Computed values

| crystal | case | theory | remark | result |
|---|---|---|---|---|
| anatase TiO2 supercell of 16 formula units with 2 Ti replaced by B and 1 O vacancy | lowest arrangement found, stress-free, space group P-1 | r²SCAN+rVV10 | not checked against measurements | avg. bond distance for Ti 1.931 Å; shortest Ti bond length 1.798 Å; Ti-site ECoN 5.6; largest titanium shift from the ideal position 0.33 Å; avg. bond distance for B 1.372 Å; shortest B bond length 1.350 Å |
| anatase TiO2 with 1 Hf for Ti in 16 formula units | stress-free, space group P-4m2 | r²SCAN+rVV10 | not checked against measurements | avg. bond distance for Ti 1.947 Å; Ti-site ECoN 6; avg. bond distance for Hf 2.040 Å; Hf-site ECoN 5.9 |
| brookite TiO2 with 4 Al for Ti and 2 O vacancies in 8 formula units | lowest arrangement found, stress-free, space group Pc | r²SCAN+rVV10 | not checked against measurements; the brookite cell is partly reconstructed; the brookite cell's phonons weren't tested | avg. bond distance for Ti 1.889 Å; Ti-site ECoN 4.6; avg. bond distance for Al 1.824 Å; Al-site ECoN 4.8 |